DFT results

Calculations on a Mo(Si) center in epsilon-FeSi (1 out of 16) with PBEsol+SOC (remark: doubtful: the moment doesn't fit the electron count, so bands are partly filled on this k-mesh) yield a net spin moment of the cell of 5.648 μB, a largest spin moment on one atom of 1.269 μB and a largest orbital moment on one atom, in size of 0.047 μB.